First-principles data

Crystal & Symmetry & Case & Theory & Remark & ¹⁷O quadrupolar coupling constant CQ [MHz] & Asymmetry parameter η \\
\hline
hafnium zirconate & Pc, no. 7 & Ti_Hf-Sc_Hf complex, polar orthorhombic phase, Hf and Zr in alternate (001) planes, charge 0, spin 1/2, about C1 symmetry, nucleus: O with 1 Ti at 1.86 Å, 1 Zr at 2.26 Å and 1 Hf at 2.41 Å, 2.4 Å from the atom with the most spin & HSE & a lower, rearranged state exists; the sign means little, as η is near 1 & 2.62 & 0.99 \\